According to r2SCAN, F-43m AlSb containing 2.7×10²⁰ cm⁻³ of Si_Sb defects (1.56% of Sb sites) (non-SOC calculation, ordered array of charge-neutral dopants, undoped r2SCAN+rVV10 cell parameters) (remark: not checked against measurements) has a Fermi level depth below the valence band maximum (undoped host, rigid-band approximation, same hole concentration) of 0.110 eV and a DOS at the Fermi level in the rigid-band approximation (undoped host, same hole density) of 3.7e+21 per eV per cm³.
According to LAK on r2SCAN geometries, F-43m GaP containing 7.7×10²⁰ cm⁻³ of Cd_Ga defects (3.12% of Ga sites) (neutral dopants in a periodic supercell, undoped r2SCAN lattice parameters, without SOC) (remark: not checked against measurements) has a Fermi level depth below the valence band maximum (undoped host, rigid-band approximation, same hole concentration) of 0.208 eV and a DOS at the Fermi level in the rigid-band approximation (undoped host, same hole density) of 5.7e+21 per eV per cm³.
At the r2SCAN level, AlSb (F-43m) with Si on 3.12% of the Sb sites (5.4×10²⁰ cm⁻³) (periodic array of neutral dopants, at the undoped r2SCAN+rVV10 lattice, no spin-orbit coupling) (remark: not checked against measurements) shows a Fermi level depth below the valence band maximum (undoped host, rigid-band approximation, same hole concentration) of 0.174 eV and a DOS at the Fermi level in the rigid-band approximation (undoped host, same hole density) of 4.7e+21 per eV per cm³.
According to LAK on r2SCAN geometries, F-43m SiGe containing 3.7×10²⁰ cm⁻³ of Tl_Si defects (1.56% of Si sites) (ordered alloy supercell, periodic charge-neutral doping, pristine r2SCAN lattice constants, SOC not included) (remark: not checked against measurements) has a valence band maximum relative to the Fermi level in the undoped crystal with the same hole density and a uniform neutralising background of 0.187 eV.
According to HSE06 on r2SCAN geometries, F-43m BAs containing 5.7×10²⁰ cm⁻³ of Si_As defects (1.56% of As sites) (neutral dopants in a periodic supercell, undoped r2SCAN lattice parameters, without SOC) (remark: not checked against measurements) has a Fermi level depth below the valence band maximum (undoped host, rigid-band approximation, same hole concentration) of 0.248 eV and a DOS at the Fermi level in the rigid-band approximation (undoped host, same hole density) of 3.6e+21 per eV per cm³.
According to TASK on r2SCAN geometries, F-43m GaAs containing 6.9×10²⁰ cm⁻³ of Mn_Ga defects (3.12% of Ga sites) (non-SOC calculation, ordered array of charge-neutral dopants, undoped r2SCAN cell parameters, dopant point group -43m) (remark: not checked against measurements) has a valence band maximum relative to the Fermi level in the undoped crystal with the same hole density and a uniform neutralising background of 0.235 eV.